0.5 ML O(3-fold hollow)/W(110)-(2×1), surface W atom (bonded to 2 O and 10 W, and to N of the adsorbate; 1.1 Å below the adsorbate-free surface's top heavy atom) beside the adsorbed product of the step SiMe3(NMe2) → SiMe3* + NMe2*, adsorbed at a surface density of 0.88 × 10¹⁴ per cm²; RPBE ΔSCF on r2SCAN+rVV10 geometries (remark: its lab check passed, but had no case like this; the product may have lower forms); core-level W 4f7/2 binding energy (from the Fermi level, calibrated to one measured line) 31.78 eV; core-level W 4f7/2 binding-energy shift (relative to the substrate's own line) 0.39 eV
adsorbate-free Co(0001), W atom (in Cl4W; bonded to 4 Cl, and to 5 Co of the surface) of reacted WCl6 (split into Cl4W (on Co) and 2 × Cl (on Co)), adsorbed at a surface density of 1.19 × 10¹⁴ per cm²; RPBE ΔSCF on r2SCAN+rVV10 geometries (remark: its lab check passed, but had no case like this; its calibration, in a metal, may not carry over; other products may be lower; about the mean of a spin-split line; less sure for a transition metal in a compound); core-level W 4f7/2 binding energy (from the Fermi level, calibrated to one measured line) 32.05 eV